Simulation summary

Compound  Space group  Case  Functional  Remark  Result
sapphire (aluminum oxide)  -  tantalum dopant on an aluminum site, μ_tot(q = -1) = 3 μB, μ_tot(q = -2) = 2 μB  DFT (r2SCAN)  one vibration describes it poorly; from an extrapolated curve; such values missed their lab check  Huang–Rhys factor in charge state -2, starting from the geometry of charge state -1 52
Cu(vtms) adsorbed on Al/Cu-terminated θ-CuAl2(101)  -  vtms: vinyltrimethylsilane, SiC5H12  optB88-vdW//rev-vdW-DF2  the same calculation in rev-vdW-DF2 missed its lab check  formation energy w.r.t. Cu(s) + CH4(g) + SiH4(g) + H2(g) 2.25 eV
reaction Pt(CH3)2(CO)2* → Pt(CH3)(CO)2* + CH3* on Si-terminated PtSi(011) (axes b < a < c) precovered with 2.5 H per nm²  -  supercell area of 1.58 nm²  harmonic transition-state theory on optB88-vdW//rev-vdW-DF2  the same calculation in rev-vdW-DF2 missed its lab check on clean surfaces' barriers; may be too fast, as any rise to the separated fragments isn't counted  log10 of the reactive sticking coefficient at 300 °C, neglecting site blocking by the layer 0.0
intermediate in the aqueous oxidation of the Si-Si bond of Si(OH)3-Si(GeH3)3 (a cluster model of SiGe) by H2O2  -  3 further explicit waters, etchant at 1 mol/L, multistep oxidation; at this point: adduct  ωB97M-V/SMD//B3LYP-D4  -  bond order (Wiberg) of the Si–Si linkage to the departing fragment 0.80; charge of the central Si in Knizia's intrinsic atomic orbital scheme 1.55 e; charge of the departing Si atom in the intrinsic atomic orbital basis -0.12 e
low-density a-InGaZnO4 (ρ = 4.75 g/cm³)  -  In atom (neighbours O at 2.07, 2.10, 2.17, 2.17 and 2.41 Å; nearest metal Zn at 3.06 Å; 2.32 Å from the defect) at an O vacancy (charge +2; the missing O was bonded to 2 In and 1 Ga; nearest metals Ga at 2.1 Å, In at 2.3 Å, In at 3.2 Å, In at 3.2 Å and Zn at 4.0 Å)  HSE06 on r2SCAN geometries  such values missed their lab check, which had only other elements; a learned potential made the glass; includes a lasting rearrangement of the glass  indium-115 quadrupolar coupling C_Q 272 MHz; ηQ 0.44
cluster of 3 In atoms on Si(111) with each top Si atom bonded to one CH3  -  lowest in energy among the flat-lying isomers  r2SCAN+rVV10  -  minimum In–In distance within the cluster 2.90 Å; shortest distance to a surface H atom 3.15 Å; Bader net charge on the supported cluster (positive = electron-deficient) 0.08 e; Hirshfeld-partitioned net spin moment on the supported cluster 2.8 μ_B; adhesion energy from a single-point free-cluster reference at the supported geometry (positive if bound) 0.39 eV
amorphous In-Ga oxide (In:Ga = 3:1)  -  O atom (bonded to 4 In; 2.63 Å from the defect) at an O vacancy (charge +2; the missing O was bonded to 3 In and 1 Ga; nearest metals In at 2.2 Å, Ga at 2.2 Å, In at 2.3 Å, In at 2.5 Å and In at 3.3 Å)  HSE06 on r2SCAN geometries  such values missed their lab check; a learned potential made the glass; the structure isn't a minimum in HSE06  electric quadrupole coupling constant C_Q of the O-17 nucleus 2.24 MHz
O-vacancy hopping along the (120) twin boundary in monoclinic HfO2  -  q = +2  DFT (PBEsol)  the same calculation in r2SCAN missed its lab check; no finite-size charge correction  migration energy barrier in the [001] direction 0.82 eV; migration activation energy in-plane, at right angles to [001] 1.04 eV; lowest-direction migration energy relative to bulk 0.05 eV
SiCl4 on PF3-covered, Si-terminated CoSi2(111) (PF3 coverage 1.8 nm⁻²)  -  supercell area of 1.12 nm²  rev-vdW-DF2  this method missed its lab check on clean surfaces  adsorbate binding energy (negative = attractive) -0.49 eV; change in adsorption energy relative to the clean surface (positive = weaker binding) -0.09 eV
hafnon (hafnium silicate)  -  complex of a lanthanum dopant on a hafnium site and an oxygen monovacancy, charge 0, spin 1/2, about Cs symmetry, nucleus: O with 1 Si at 1.62 Å and 2 Hf at 2.13 to 2.29 Å, 1.62 Å from the atom with the most spin, mean of 2 alike  hybrid DFT (HSE06)  this charge is never the stable one  site-projected net spin of p character (PAW sphere) 0.046 electrons
RhF6 + HCOOH → Rh(HCOO)F5 + HF TS (protolysis, gas phase)  -  quartet path, step 2 of 3  ωB97X-D3(BJ)  -  absolute frequency of the imaginary mode 204 cm-1; F–O bond length (additional bond between the reactants) 1.96 Å; Mayer bond order of the extra fluorine–oxygen bond connecting the two reactant fragments 0.31; net Hirshfeld charge on the first reactant moiety -0.22 e; sum of atomic spin populations over the first reactant 2.69
clean copper (110) surface  -  reaction ZnEt2 → ZnEt* + Et* (dissociative adsorption), 1.08 nm² supercell  r2SCAN+rVV10  -  d(Zn–C) at the TS (bond cleaved) 2.52 Å; νi(TS), lower bound 64 cm-1
tungsten(VI) oxide  P2_1/c  platinum interstitial  DD-RSH-CAM  this charge state isn't settled  Pt–O nearest-neighbour bond length for charge +6 1.92 Å; Pt–O nearest-neighbour bond length for charge +5 1.94 Å; Pt–O nearest-neighbour bond length for charge +4 1.94 Å; Pt–O nearest-neighbour bond length for charge +2 1.97 Å
amorphous In-Ga-Zn-O (In:Ga:Zn = 1:2:1)  -  O atom (bonded to 1 In, 2 Ga and 1 Zn; 3.71 Å from the defect) at an O vacancy with one H 3.9 Å away (charge -1; as H on metal; the missing O was bonded to 1 In, 2 Ga and 1 Zn; the metals nearest to the vacant site are Ga at 1.8 Å, In at 2.0 Å, In at 2.2 Å, Zn at 2.5 Å and In at 3.2 Å)  LAK on r2SCAN geometries  such values missed their lab check; a learned potential made the glass; the structure isn't a minimum in HSE06; metals trap two of the electrons, and in HSE06 such forms are almost never as stable as charge +1  electric quadrupole coupling constant C_Q of the O-17 nucleus 4.04 MHz
threefold-coordinated Si site (two Si neighbors, one O neighbor) with H added to its dangling bond near the HfSiO4/Si(001) boundary  -  in the silicon layer, 0.6 Å away from interface 2 with HfSiO4, bottom (001) face  HISS  one site in one model; shallow levels aren't counted; a lower structure may be missing  stable defect charge state q from VBM to CBM of Si 0.00 e
amorphous phase of TiO2  -  reaction Ti-O + CH3OH → Ti-OCH3 + H-O of one molecule with one Ti-O bond, bond selected as typical, Ti–O distance 1.96 Å, first shell of 6 O for the attacked Ti and 3 Ti for the leaving O, Ti–O–Ti angles involving the bond 99°, 102°  PBE0-D3(BJ) on r2SCAN+rVV10 geometries  the same calculation in r2SCAN+rVV10 missed its lab check on reaction energies; a learned potential made the glass; other bonds change too; the search is unsure in glasses with a metal; the attacked bond doesn't fully break  overall reaction energy from the free gas molecule and guest-free glass to the product (negative if downhill) 2.82 eV